H_i in amorphous InGaZnO4 (site average) was studied in HSE06 (relaxed in HSE06) (remark: a learned potential made the glass; not checked against measurements; the RPA puts such levels lower in energy), where its (+1/-1) transition level below the conduction band minimum (only hydride configurations counted for charge -1) equals -0.86 eV.

the abstraction reaction AlF3 + H → AlF2 + HF in the gas phase was studied in transition-state theory with Eckart tunneling on ωB97M-V//ωB97X-D3(BJ), where its log10 P_rxn (per collision, T = 100 °C, high-pressure limit) equals -13.2, its log10 P_rxn (per collision, T = 200 °C, high-pressure limit) equals -10.7, its log10 P_rxn (per collision, T = 300 °C, high-pressure limit) equals -9.1 and its log10 P_rxn (per collision, T = 400 °C, high-pressure limit) equals -8.0.

Mg and Hf co-doped wurtzite Al0.67Sc0.33N (2.08% and 2.08% of cation sites, respectively) (zero stress, one Al30Sc16HfMgN48 special quasirandom structure (SQS)) was studied in r²SCAN+rVV10 (remark: not checked against measurements), where its a-axis lattice constant equals 3.280 Å and its cell length c equals 4.993 Å.

Within DD-PBE0, O_i in amorphous Ga2O3 (at a site where it relaxes in charge state 0 to a peroxide ion, with O–Ga bonds of 1.88 and 2.08 Å on one O and 1.88 and 2.01 Å on the other) (remark: a learned potential made the glass; not checked against measurements, and a related check on crystals missed; a single hole may be bound too weakly; one site in one model; a lower form of another sort isn't counted) is found to have a (0/1-) charge transition level below the CBM of 2.05 eV, a (1-/2-) charge transition level below the CBM of 2.87 eV, a (0/1-) charge transition level above the VBM of 2.92 eV and a (1-/2-) charge transition level above the VBM of 2.10 eV.

Within r²SCAN ΔSCF on r²SCAN+rVV10 geometries, an N atom (in C10H24N3W; bonded to 2 C and W) of reacted W(NtBu)2(NMe2)2 (split into C10H24N3W (on Ru) and C2H6N (on Ru)) on adsorbate-free Ru(0001) (areal coverage of 0.63 per square nanometer) (remark: its lab check passed, but had no case like this; other products may be lower) is found to have a N 1s core-electron binding energy (CEBE) from E_F on a scale anchored to one measured line of 398.17 eV.

Within RPBE on rescaled r²SCAN geometries, a freestanding 1.76-nm-thick (001)-oriented thin film of tetragonal tantalum monoarsenide [I41md] (12 atomic layers thick, inequivalent surfaces, Ta termination on top) (remark: not checked against measurements) is found to have an excess energy with respect to bulk at 0 K of 0.241 eV/atom and an excess energy normalized by the nominal surface area at 0 K of 1.91 J/m^2.

Within HSE06-D3(BJ)//r²SCAN+rVV10 with a CCSD(T) cluster correction, the etch step (*Si)3Si(OH) + H2O(g) + H2O(g) → (*Si)2Si(OH)2 + *SiH + H2O(g) (H2O breaking the Si-Si back bond, with a second H2O as the proton's relay) on Si(111), with one H on each top Si atom (1.15 nm² cell) (remark: r2SCAN+rVV10 missed its lab check on barriers) is found to have an intrinsic activation barrier (referenced to the adsorbed reactants) of 2.82 eV, a transition-state energy relative to the separated reactants of 2.06 eV and a reverse barrier from the adsorbed products of 2.30 eV.

Within scalar-relativistic r²SCAN, a pair of neutral K and I atoms in vacuum (lowest electronic state found, classical scattering, repulsive part of the potential, K projectile on a stationary I target, lab-frame energy) (remark: not checked against measurements) is found to have an elastic stopping cross section at 131 eV of 241 eV Å², an elastic stopping cross section at 392 eV of 419 eV Å², an elastic stopping cross section at 1308 eV of 686 eV Å² and an elastic stopping cross section at 3924 eV of 1010 eV Å².

Within LAK on r²SCAN geometries, an O atom (bonded to 1 Ga and 3 Zn; 2.91 Å from the defect) at an O vacancy (charge +2; the missing O was bonded to 2 Ga and 2 Zn; nearest metals Ga at 1.8 Å, Ga at 2.4 Å, Zn at 2.5 Å, Zn at 2.8 Å and Zn at 2.8 Å) in Ga-Zn-O in the amorphous phase (Ga:Zn at. ratio 1:1) (remark: such values missed their lab check; a learned potential made the glass; includes a lasting rearrangement of the glass) is found to have a ¹⁷O NMR quadrupolar coupling parameter C_Q of -2.20 MHz.

An inhibitor layer of isopropanol (bound by iPrOH → C3H7O* + H*, opening a bond of the surface) on amorphous SiO2 surface with an OH density of 4.1 nm⁻² (lateral cell area: 1.45 nm²) was studied in r²SCAN+rVV10 (remark: this method missed its lab check on layers' densities and losses; one patch of a glass that a learned potential made; sensitive to the site; the slab has a lower form; this layer may not form), where its reaction energy per added molecule from 0 to 0.7 per nm² equals -1.43 eV.

The point defect Al_{V} in trigonal divanadium nitride [P-31m] (Δμ_i ≤ 0 and vacancy E_f ≥ 0 as the only bounds on the rich limits, no limits from other compounds) was studied in optB86b-vdW on r²SCAN geometries (remark: not checked against measurements), where its dissolution energy of Al from bulk Al (V-rich) equals 1.25 eV and its dissolution energy of Al from bulk Al (N-rich) equals -0.39 eV.

Within r²SCAN+rVV10//rev-vdW-DF2, the Mo(CH2CHCH2)(CO)* fragmentation step giving Mo(CH2CHCH2)* + CO* on an Mo(111) slab (remark: this method puts whole depositions too far uphill) is found to have a ΔE_rxn (species adsorbed separately) of -0.11 eV.

Within LAK, orthorhombic Al5Br2La4 [Cmmm] (r2SCAN-relaxed structure, c < a < b) is found to have a product of bulk resistivity and electron mean free path for current along a, with constant mean free path of 73.2 ×10⁻¹⁶ Ω m², a resistivity–mean free path product for transport along b, constant-λ approximation of 63.4 ×10⁻¹⁶ Ω m², a c-axis ρ₀λ figure of merit in the constant-mean-free-path approximation of 35.6 ×10⁻¹⁶ Ω m² and a ρ_0λ from the directionally averaged conductivity in the constant-mean-free-path approximation of 52.1 ×10⁻¹⁶ Ω m².

The point defect Ar_{i} in 4H-carborundum [P63mc] (in the lowest-lying minimum on its diffusion path) was studied in r²SCAN (remark: not checked against measurements), where its relaxation volume in charge state 0 equals 20.1 Å³.

the Ti-substituted (112)[1-10] STGB (Mo site) of C11b MoSi2 (with 2.44 solute atoms per square nanometre) was studied in PBEsol + Landauer transport (remark: the same calculation in r2SCAN missed its lab check on pure metals' clean boundaries; may not be converged; sensitive to the cell, as the crystal has few channels), where its excess specific resistance relative to the clean boundary equals 12.3 fΩ m², its RA product equals 26.0 fΩ m², its mean probability of electron backscattering at the interface equals 79.0 % and its Landauer G/A equals 0.03034 ×10¹⁵ S/m².

Within HISS, interstitial H in the GeO2/Ge(001) interface region (on the a-GeO2 side, 0.8 Å from interface 1, bonds to O: 1 at charge +1, 1 at charge -1) (remark: one site in one model; a metastable level in HSE06; includes a wider rearrangement of the stack; the H stays a proton, with its electrons on the stack's own atoms; the same calculation in HSE06 missed its lab check) is found to have a (0/-1) charge transition level above the Ge VBM of 0.51 eV.